crystal  symmetry  case  method  remark  result
Ba3SiO  Pnma  (001) surface, 3.7 Å film  DFT-r2SCAN  -  EA 1.90 eV
orthorhombic PbHgZn2Te4  Pmm2, no. 25  Te_i⁰, supercell size: 32 atoms, reference: pure elements  r2SCAN+rVV10+SOC  doubtful: it includes the strain energy of another functional's geometry  defect formation energy 0.50 eV
orthorhombic BaPbTiSnO6  Pmmm, no. 47  -  DFT-PBEsol  -  orientationally averaged effective hole mass (harmonic average) 0.612 m₀; Γ-point frequency of the computational cell's topmost phonon branch 749.9 1/cm
NiAuZn6  P4/mmm  neutral Au vacancy, 32-atom cell, from the pure elements  DFT-r2SCAN  -  defect formation energy 0.83 eV
orthorhombic In2AlN2As  Imm2, no. 44  Ge_In, sublattice concentration 1/10  DFT-r2SCAN  -  N(E) within ~0.4 eV of EF 0.105 states/eV per atom
(10-10)-oriented trigonal Pb2CdSe3 surface  P-3m1, no. 164  10.9-Å-thick slab  DFT-r2SCAN  -  EA 4.01 eV
monoclinic Hf2ZrV2Se10  C2/m, no. 12  -  r2SCAN+D3(BJ)  -  N(E) within ~0.4 eV of EF 0.387 states/eV per atom; spin polarization around the Fermi energy 64.12 %; highest spin magnetic moment among all atomic sites 1.476 Bohr magnetons
(010)-oriented monoclinic ordered In0.5Al0.5P0.5Sb0.5 surface  Cc, no. 9  12.7-Å-thick slab  PET-OMat-S (machine-learned potential)  -  E_surf 0.52 J m⁻²
K2VCl3F  Immm  (010) surface, 9.8 Å film  DFT-HSE06  not the ground state  net magnetic moment μ 0.43 μ_B/atom
Fe3Ge  Pm-3m  Ga substituting for Ge, 1 in 8  DFT-PBEsol  -  N(E) within ~0.4 eV of EF 0.862 states/eV per atom; spin polarization around the Fermi energy -51.39 %; net spin magnetization integrated over the cell 50.73 Bohr magnetons; highest spin magnetic moment among all atomic sites 2.169 Bohr magnetons
hexagonal CoNiCu2  P-6m2, no. 187  Zn_Cu (next to 6 Cu and 6 Ni), with 25% zinc  DFT-PBEsol  -  N(E) within ~0.4 eV of EF 0.924 states/eV per atom; spin polarization around the Fermi energy -36.96 %; net spin magnetization integrated over the cell 2.938 Bohr magnetons; highest spin magnetic moment among all atomic sites 1.594 Bohr magnetons
Cd3S2Te  P63mc  neutral S vacancy (site 2 of 2), 48-atom cell  DFT (LDA)  -  calculated energy gap between occupied and unoccupied states 0.062 eV
(110)-oriented tetragonal Sc5Co4Sn surface  P4/mmm, no. 123  6.5-Å-thick slab  DFT-r2SCAN  -  N(E) within ~0.2 eV of EF 0.702 states/eV per atom
monoclinic AgNCO  P21/m, no. 11  -  optB88-vdW  -  calculated largest eigenvalue gap in the neighborhood of the Fermi level 2.800 eV; calculated energy gap between occupied and unoccupied states 2.800 eV
tetragonal Ti2NbRh3  P4/mmm, no. 123  V_Nb⁰, supercell size: 24 atoms, reference: pure elements  DFT-HSE06  doubtful: it includes the strain energy of another functional's geometry  defect formation energy 2.28 eV
Ba2TiRuO6  Cmmm  La substituting for Ba, 1 in 6  DFT-HSE06  -  spin polarization around the Fermi energy -99.68 %; net spin magnetization integrated over the cell 5 Bohr magnetons; highest spin magnetic moment among all atomic sites 1.162 Bohr magnetons
trigonal Ba3NiSb2O9  P-3m1, no. 164  V_Ba⁰ (site 1 of 2), 30-atom host supercell  DFT-PBEsol  doubtful: the moment doesn't fit the electron count, so bands are partly filled on this k-mesh  N(E) within ~0.4 eV of EF 0.415 states/eV per atom; spin polarization around the Fermi energy -16.68 %; net spin magnetization integrated over the cell 1.886 Bohr magnetons; highest spin magnetic moment among all atomic sites 0.821 Bohr magnetons
BaPt4Al4  -  (101) film, about 8 Å thick (on the ordered crystal's own axes)  DFT (LDA)  doubtful  N(E) within ~0.2 eV of EF 0.408 states/eV per atom
triclinic Hf3Ta3NbC7  P1, no. 1  V_Ta⁰ (site 3 of 3), supercell size: 28 atoms, reference: pure elements  DFT (LDA)  doubtful: it includes the strain energy of another functional's geometry  defect formation energy 6.89 eV
(101)-oriented tetragonal Co3Pt2Al surface  P4/mmm, no. 123  10.4-Å-thick slab  BLYP  -  net magnetic moment μ 0.81 μ_B/atom
ScTl5S4  C2/m  -  r2SCAN+rVV10  -  orientationally averaged effective hole mass (harmonic average) 0.461 m₀
monoclinic MgHgZn4Te6  Cm, no. 8  -  DFT-PBEsol  -  isotropic shear modulus μ (Hill approximation) 18.64 GPa; Hill-averaged Young's modulus 49.21 GPa; Poisson's ratio (Hill) 0.320
ZnHfN2  I-42d  C substituting for N, 1 in 16  DFT-r2SCAN  -  ΔE_sub 3.99 eV
(010)-oriented monoclinic YNbO4 surface  P2/c, no. 13  10.8-Å-thick slab  EV93  -  EA 3.21 eV
tetragonal ordered LaAs0.5Sb0.5  P4/mmm, no. 123  -  DFT-PBEsol  -  second-order elastic constant C33 154.6 GPa; second-order elastic constant C44 22.39 GPa; Poisson's ratio (Hill) 0.261; speed of sound (longitudinal, polycrystalline) 4.187 km s⁻¹; vt (polycrystal) 2.382 km s⁻¹; ΘD (elastic) 250.6 K
monoclinic TaSnS4  P21/m, no. 11  two-dimensional structure, number of layers: 1  r2SCAN+D3(BJ)  -  cleavage energy Ecl 0.36 J m⁻²
orthorhombic CrOCl  Pmmn, no. 59  two-dimensional structure, number of layers: 2  r2SCAN+rVV10  -  mean nearest-neighbour (NN) spacing 2.091 Å; z_max − z_min of the atomic positions 12.79 Å; mean interlayer d-spacing 7.718 Å
PbSbO2I  -  (110) slab, with a thickness of about 11 Å, orientation given in the ordered crystal's own axes  DFT-r2SCAN  -  ionization potential (IP) 6.08 eV
orthorhombic CuGaSiO4  I212121, no. 24  V_Cu⁰, 28-atom host supercell  MS-PBEl  -  net spin magnetization integrated over the cell 1 Bohr magnetons; highest spin magnetic moment among all atomic sites 0.310 Bohr magnetons
WTi2SiC4  Pm  neutral C vacancy (next to 2 Si and 2 W), 32-atom cell, from the pure elements  DFT-HSE06  doubtful: it includes the strain energy of another functional's geometry  defect formation energy 1.67 eV
tetragonal CaNiN  P42/mmc, no. 131  Mg_Ni, sublattice concentration 1/8  DFT-PBEsol  doubtful  net spin magnetization integrated over the cell 1.078 Bohr magnetons
orthorhombic Fe3CoNi8  Cmmm, no. 65  Fe_Ni⁰ (site 1 of 3), supercell size: 24 atoms, reference: pure elements  DFT-r2SCAN  -  defect formation energy 0.36 eV